Calculated properties

Calculations on the breaking of the Y-O bond in a cluster model of Y$_2$O$_3$, YCl$_2$(H$_2$O)-OY(OH)$_2$(H$_2$O), on reaction with HCl in the aqueous phase (1 M pre-complexed etchant, +3 explicit H2O, new metal-ligand bond forms first) with ωB97M-V/C-PCM//B3LYP-D4 (remark: this method missed its lab check; includes the metal's uptake of water; the metal may hold too few waters; forms with a further bridge, which can be much lower, were left out) yield a ΔG of the product complex vs. separated reactants (25 °C) of -104.1 kJ mol⁻¹.
With ωB97M-V/SMD//B3LYP-D4, we obtain for Sn-O cleavage by aqueous HO$_2$⁻ (O-O bond preserved) in a Sn(OH)$_3$-OSn(OH)$_3$ cluster representing SnO$_2$ (3 additional explicit water molecules, 1 M etchant, pathway in which the metal first binds the incoming group) (remark: this method missed its lab check; includes the metal's uptake of water; the metal may hold too few waters; forms with a further bridge, which can be much lower, were left out) a ΔG of the product complex vs. separated reactants (25 °C) of -94.8 kJ mol⁻¹.
Calculations on the breaking of the Y-O bond in a cluster model of Y$_2$O$_3$, YCl$_2$(H$_2$O)-OY(OH)$_2$(H$_2$O), on reaction with HF in the aqueous phase (3 additional explicit water molecules, 1 M etchant, pathway in which the metal first binds the incoming group) with PBE0-D3(BJ)/SMD//B3LYP-D4 (remark: this method missed its lab check; includes the metal's uptake of water; the metal may hold too few waters; forms with a further bridge, which can be much lower, were left out) yield a ΔG of the product complex vs. separated reactants (25 °C) of -87.7 kJ mol⁻¹.
Calculations on the aqueous reaction Si(NHSiH$_3$)$_2$(OH)-NHSiH$_3$ + NH$_2$O⁻ (Si–N scission, SiN_x cluster model) (microsolvated by 3 extra waters, 1 mol/L etchant, associative route) with PBE0-D3(BJ)/SMD//B3LYP-D4 (remark: this method missed its lab check) yield a ΔG of the product complex vs. separated reactants (25 °C) of -20.9 kJ mol⁻¹.
With LC-ωPBE-D3(BJ)/SMD//B3LYP-D4, we obtain for the aqueous cleavage of the Zn-O bond of Zn(OH)(H2O)2-OZn(OH)(H2O)2 (a cluster model of an oxide of In, Ga, Zn or Sn, such as IGZO or ITO) by oxalic acid (3 additional explicit water molecules, 1 M etchant, pathway in which the metal first binds the incoming group) (remark: this method missed its lab check; includes the metal's uptake of water; the metal may hold too few waters; forms with a further bridge, which can be much lower, were left out) a ΔG of the product complex vs. separated reactants (25 °C) of -92.7 kJ mol⁻¹.
With DLPNO-CCSD(T)/CBS//B3LYP-D4 plus ωB97M-V/SMD solvation, we obtain for F⁻-induced Si–Si bond scission in the silicon model cluster Si(OH)$_3$–SiH$_3$ in water (microsolvated by 2 extra waters, 1 mol/L etchant, associative route) (remark: this method missed its lab check) a ΔG of the product complex vs. separated reactants (25 °C) of -93.0 kJ mol⁻¹.
With LC-ωPBE-D3(BJ)/SMD//B3LYP-D4, we obtain for the aqueous oxidation of the Si-H bond of Si(SiH3)(NH2)(OH)-H (a cluster model of silicon with nitrogen) by H2O2 (extra explicit H2O: 3, etchant: 1 mol/L, reaction type: multistep oxidation) (remark: this method missed its lab check) a ΔG of the product complex vs. separated reactants (25 °C) of -427.8 kJ mol⁻¹.
With ωB97M-V/SMD//B3LYP-D4, we obtain for the aqueous cleavage of the Si-O bond of Si(OPO(OH)2)(OSiH3)2-OSiH3 (a cluster model of SiO2) by water (helped by H3PO4) (microsolvated by 3 extra waters, 1 mol/L etchant, associative route) (remark: this method missed its lab check) a ΔG of the product complex vs. separated reactants (25 °C) of 19.6 kJ mol⁻¹.
With r2SCAN-D4/SMD//B3LYP-D4, we obtain for H$_3$PO$_4$-mediated Si–O bond scission in aqueous Si(OH)$_3$-OAl(OH)$_2$(H$_2$O) (a molecular model of aluminum silicate) (microsolvated by 3 extra waters, 1 mol/L etchant, associative route) (remark: this method missed its lab check; includes the metal's uptake of water; the metal may hold too few waters; forms with a further bridge, which can be much lower, were left out) a ΔG of the product complex vs. separated reactants (25 °C) of -20.2 kJ mol⁻¹.
With DLPNO-CCSD(T)/CBS//B3LYP-D4 plus ωB97M-V/SMD solvation, we obtain for the aqueous cleavage of the Si-H bond of Si(SiH3)(NH2)(OH)-H (a cluster model of silicon with nitrogen) by HF2⁻ (microsolvated by 3 extra waters, 1 mol/L etchant, associative route) (remark: this method missed its lab check) a ΔG of the product complex vs. separated reactants (25 °C) of -100.5 kJ mol⁻¹.
Calculations on the aqueous oxidation of the Si-Si bond of SiF-Si across the dimer of a nine-atom cage cut from Si(100) and capped with H (a cluster model of silicon) by HO2⁻ (3 further explicit waters, etchant at 1 mol/L, multistep oxidation) with r2SCAN-D4/SMD//B3LYP-D4 (remark: this method missed its lab check) yield a ΔG of the product complex vs. separated reactants (25 °C) of -523.5 kJ mol⁻¹.
Calculations on Ge-Si bond oxidation by CH3CO3H(aq) (SiGe under native oxide, cluster model Ge(OSiH$_3$)$_2$(SiH$_3$)-SiH$_3$) (extra explicit H2O: 3, etchant: 1 mol/L, reaction type: multistep oxidation) with ωB97M-V/SMD//B3LYP-D4 (remark: this method missed its lab check) yield a ΔG of the product complex vs. separated reactants (25 °C) of -443.2 kJ mol⁻¹.
With ωB97M-V/C-PCM//B3LYP-D4, we obtain for the aqueous cleavage of the Si-N bond of SiCl(OH)2-NHSiH3 (a cluster model of nitride with leftover Cl) by acid hydrolysis with H3O⁺ (microsolvated by 3 extra waters, 1 mol/L etchant, associative route) (remark: this method missed its lab check) a ΔG of the product complex vs. separated reactants (25 °C) of -35.8 kJ mol⁻¹.
With r2SCAN-D4/SMD//B3LYP-D4, we obtain for the aqueous cleavage of the Si-O bond of Si(OH)2F-OSiH3 (a cluster model of SiO2) by water (helped by NH4⁺) (microsolvated by 3 extra waters, 1 mol/L etchant, associative route) (remark: this method missed its lab check) a ΔG of the product complex vs. separated reactants (25 °C) of 25.1 kJ mol⁻¹.
With ωB97M-V/C-PCM//B3LYP-D4, we obtain for the breaking of the Ga-As bond in a cluster model of GaAs, Ga(OH)$_2$(H$_2$O)-AsH$_2$, on reaction with HF in the aqueous phase (3 additional explicit water molecules, 1 M etchant, pathway in which the metal first binds the incoming group) (remark: this method missed its lab check; includes the metal's uptake of water; the metal may hold too few waters) a ΔG of the product complex vs. separated reactants (25 °C) of -10.6 kJ mol⁻¹.
Calculations on the breaking of the In-P bond in a cluster model of InP, InCl$_2$(H$_2$O)-PH$_2$, on reaction with HF in the aqueous phase (3 additional explicit water molecules, 1 M etchant, pathway in which the metal first binds the incoming group) with ωB97M-V/SMD//B3LYP-D4 (remark: this method missed its lab check; includes the metal's uptake of water; the metal may hold too few waters) yield a ΔG of the product complex vs. separated reactants (25 °C) of 1.5 kJ mol⁻¹.